PBEsol gives Mg3ZnSi4As8 (P1) an effective mass of electrons of 0.15 m_e. HSE06 predicts that HgCd4Se2Te3 (R3m) has an effective mass of electrons of 0.08 m_e. r2SCAN gives HgCd2STe2 (Cm) an effective mass of electrons of 0.06 m_e. HLE17 predicts that Ca2BiNbO6 (C2/m) has an effective mass of electrons of 0.60 m_e. PBEsol gives GaAl2B2As5 (R3m) (remark: doubtful: the gap is so narrow that the bands may be inverted) an effective mass of electrons of 0.23 m_e. HSE06 predicts that Al3B2P5 (R3m) has an effective mass of electrons of 0.35 m_e. HLE17 predicts that Cu2InAlTeSe3 (P1) has an effective mass of electrons of 0.15 m_e. LDA predicts that KTiF5 (Immm) (remark: doubtful) has an effective mass of electrons of 3.28 m_e. rSCAN gives MgZn2O3 (P3m1) an effective mass of electrons of 0.25 m_e. mBEEF predicts that MgLa2ZrO6 (R3) has an effective mass of electrons of 3.70 m_e. HSE06 predicts that wurtz-stannite AgCd2GaSe4 has an effective mass of electrons of 0.11 m_e. LDA gives YBiO2I2 (P4mm) an effective mass of electrons of 0.23 m_e. LDA gives chalcopyrite NaPN2 an effective mass of electrons of 0.84 m_e. r2SCAN predicts that Cs2Sr2PAs (P4mm) has an effective mass of electrons of 0.26 m_e. AM05+U gives Mg3CdZn2O6 (P3m1) an effective mass of electrons of 0.34 m_e. LDA+U gives ZnAl2Se3S (Cm) an effective mass of electrons of 0.38 m_e.